| Formula | Symmetry | Case | Method | Remark | Result |
|---|---|---|---|---|---|
| Co2CuS4 | Fd-3m | r2SCAN-relaxed structure | r2SCAN + Boltzmann transport with a constant mean free path | this method missed its lab check | ordinary low-field Hall coefficient RH at 295 K (negative for electrons) 4.92 ×10⁻¹⁰ m³/C |
| pseudomorphic platinum on silver (110) | - | - | r2SCAN+rVV10 | this method missed its lab check on wetting; two layers have merged into one denser, buckled layer | energy per atom to add ML 2, referenced to strain-free bulk metal -0.13 eV; energy per atom to add ML 3, referenced to strain-free bulk metal 0.26 eV |
| amorphous gallium zinc oxide with an atomic Ga:Zn ratio of 1:5 | - | Zn atom (bonded to 4 O; 3.25 Å from the defect) at an O vacancy holding one H (charge -1; as H on metal; the missing O was bonded to 1 Ga and 3 Zn; nearest metals Zn at 1.4 Å, Zn at 1.9 Å, Zn at 2.0 Å, Ga at 2.3 Å and Zn at 3.3 Å) | LAK on r2SCAN geometries | such values missed their lab check; a learned potential made the glass; it may ionize in a larger cell; metals trap two of the electrons, and in HSE06 such forms are almost never as stable as charge +1 | ⁶⁷Zn quadrupole coupling constant (C_Q) 30.0 MHz |
| tetragonal (P42/nmc) ZrO2 with Y on 12.5% of the cation sites and compensating vacancies on 3.12% of the O sites, with the dopants clustered on neighbouring sites | - | no external stress, supercell composition Zr28Y4O62 | HSE06 on r2SCAN+rVV10 geometries | not checked against measurements | calculated band gap Eg (counting any defect levels) 5.29 eV |
| amorphous In-Ga-Zn oxide (In:Ga:Zn = 10:1:1) | - | O atom (bonded to 3 In; 2.99 Å from the defect) at interstitial H (charge -1; as a hydroxyl; nearest metals In at 2.6 Å, In at 2.6 Å, In at 2.8 Å, In at 2.9 Å and In at 3.0 Å) | LAK on r2SCAN geometries | such values missed their lab check; a learned potential made the glass; it may ionize in a larger cell; metals trap two of the electrons, and in HSE06 such forms are almost never as stable as charge +1; includes a lasting rearrangement of the glass | ¹⁷O C_Q 3.82 MHz |
| Ta(110) (clean surface) | - | ordered monolayer of the phosphonic acid C12H27O3P (R-PO(OH)2 → RPO3H* + ½ H2, R = dodecyl), areal density 5.21 nm⁻², 2-molecule supercell | BEEF-vdW on rev-vdW-DF2 geometries | not checked against measurements | energy of reaction per attached molecule starting from the unfunctionalised substrate and the gas (negative if downhill) -3.05 eV; substrate work function before coating 5.01 eV |
| amorphous In-Zn oxide (In:Zn = 5:1) | - | In atom (neighbours O at 2.07, 2.12, 2.12 and 2.28 Å; H at 1.98 and 2.10 Å; nearest metal Zn at 3.14 Å; 1.98 Å from the defect) at an O vacancy holding two H (charge 0; as two H on metals; the missing O was bonded to 3 In; nearest metals In at 2.0 Å, In at 2.1 Å, In at 2.3 Å, In at 2.8 Å and In at 3.3 Å) | LAK ΔSCF on r2SCAN geometries | not checked against measurements; a learned potential made the glass | ΔBE(In 3d) relative to the In mean in the defect-free film 0.27 eV |
| CoSi2(111) without adsorbates, its outer trilayer consisting of one Co plane between two Si planes | - | B atom (in B2H5; bonded to 4 H and B) of reacted B2H6 (split into B2H5 (on Co and Si) and H (on Co)), adsorbed at an areal density of 0.91/nm² | RPBE ΔSCF on r2SCAN+rVV10 geometries | not checked against measurements; other products may be lower | B 1s core-electron binding energy shift (ΔCEBE) from B attached to 4 H and another B in an isolated B2H6 molecule, with the adsorbate-free slab's work function added -2.30 eV |
| Ru(0001) (clean surface) | - | ordered monolayer of the thiol C11H25NS (R-SH → RS* + ½ H2, R = 11-aminoundecyl) | optB88-vdW on rev-vdW-DF2 geometries | this kind of calculation missed its lab check | packing density with the lowest energy per molecule among 3.97, 4.54 and 5.29 4.54 molecules/nm² |
| gas-phase reaction YF3 + NH3 → YF2(NH2) + HF | - | - | PBE0-D3(BJ) | not checked against measurements | enthalpy of reaction at 298 K 123.5 kJ mol⁻¹; reaction entropy at a temperature of 298 K and a pressure of 1 bar 2 J/(mol K) |
| surface reaction TiI* → Ti* + I* on the Si/Ti-terminated Ti5Si3(0001) surface | - | - | optB88-vdW//rev-vdW-DF2 | the same calculation in rev-vdW-DF2 missed its lab check; the saddle has no imaginary mode on a rigid slab | intrinsic activation energy of the surface step, from the adsorbed reactant 0.11 eV |
| CHNC(CH3)NC adsorbed on Al/Co-terminated CoAl(110) | - | - | rev-vdW-DF2 | - | minimum adsorbate–surface C–Co distance 1.77 angstrom; minimum adsorbate–surface C–Al distance 2.44 angstrom; minimum adsorbate–surface N–Co distance 1.92 angstrom; maximum C-N bond length within the adsorbate 1.37 angstrom; intramolecular C–C bond length of the adsorbed species 1.49 angstrom |